First-principles data

- ScTaO2F4 [Amm2, orthorhombic]: an optimally tuned hybrid with spin-orbit coupling calculated band gap 4.92 eV
- NaLiMgGeO4 [Pc]: r²SCAN calculated band gap 4.47 eV
- CsNa2AuO2 [Pnnm, orthorhombic], temperature: 300: Boltzmann equation in PET-MAD, on a structure that the potential relaxed and DFT didn't mean lattice thermal conductivity at 300 K by the Boltzmann equation in a learned potential 1.64 W/(m K), lattice thermal conductivity in its best direction at 300 K by the Boltzmann equation in a learned potential 1.96 W/(m K), lattice thermal conductivity in its worst direction at 300 K by the Boltzmann equation in a learned potential 1.25 W/(m K), ratio of the best direction's lattice thermal conductivity to the worst's at 300 K by the Boltzmann equation in a learned potential 1.57, mean lattice thermal conductivity with one isotope of each element at 300 K by the Boltzmann equation in a learned potential 1.64 W/(m K), mean width of the phonons, as a share of their frequency, at 300 K by the Boltzmann equation in a learned potential 3.9 %
- Li5H [R-3m, rhombohedral]: anisotropic Eliashberg theory in PBEsol superconducting temperature by anisotropic Eliashberg theory 4.0 K